Calculated properties

When the (11-20) surface of Sr2AuN [R3m] (5.7 Å film) is calculated with PBEsol, the valence band maximum below the vacuum level is 2.71 eV.